3C-SiC [F-43m], Sr on C's site / DD-RSH-CAM / d_min(Sr–Si), q = +4: 2.63 angstrom / Sr off-site displacement, q = +4: 0.14 angstrom / d_min(Sr–Si), q = +3: 2.67 angstrom / Sr off-site displacement, q = +3: 0.11 angstrom / d_min(Sr–Si), q = +2: 2.49 angstrom / Sr off-site displacement, q = +2: 0.92 angstrom